| Crystal | Symmetry | System | Method | Remark | Result |
|---|---|---|---|---|---|
| SrSi2-type BaSi2 | - | Cr replacing Si, 1 of 16 replaced | r2SCAN+rVV10 | doubtful: the moment doesn't fit the electron count, so bands are partly filled on this k-mesh | total spin magnetic moment of the cell 4.813 μB; highest spin moment of any atom 3.791 μB |
| RhCu | #141 | (001)-oriented surface, 11.1 Å thick | SevenNet-l3i5 (machine-learned potential) | - | E_surf 1.59 J/m^2 |
| chalcopyrite MgGeP2 | - | Au replacing Ge, 1 of 8 replaced | MACE-MPA-0+D3(BJ) (machine-learned potential) | - | substitutional energy 1.24 eV |
| NiAsS | #29 | (100)-oriented surface, 8.4 Å thick | r2SCAN+SOC | doubtful: it includes the strain energy of another functional's geometry | E_surf 0.47 J/m^2 |